Simulation summary

Crystal, Space group, Theory, Remark, net magnetic moment μ [μB per atom]
HfTcH, P4/mmm, DFT-r2SCAN, -, 0.00
CaF2-type cobalt disilicide, -, DFT-PBEsol, -, 0.00
monoclinic Ho2 Mg1 O6 Ti1, P2₁/c, DFT-PBEsol, 4f moments left out, 0.00
CsCl-type YZn, -, DFT-PBE, -, 0.00
LaAuGe, P63mc, r²SCAN+rVV10, -, 0.00
orthorhombic Sb₂O₃ (diantimony trioxide), Ama2, r²SCAN+rVV10, -, 0.00
tetragonal Ca1 Pb1 Tl2, P4/mmm, DFT-r2SCAN, -, 0.00
BaNdGaO4, P212121, DFT-r2SCAN, 4f moments left out, 0.00